First-principles data

crystal, case, functional, remark, stable charge state q at EF = EV (amorphous Al2O3) [e], "equilibrium defect charge in the n-type limit, EF = EC of amorphous Al2O3 [e]"
interstitial-type H defect near the boundary of non-crystalline Al2O3 on non-crystalline SiO2, "site in a-SiO2 at 3.6 Å from interface no. 1, bound to 1 O in the +1 state and to 1 Si in the -1 state", HSE06, one site in one model; shallow levels aren't counted; its depth differs with its charge, 1, -1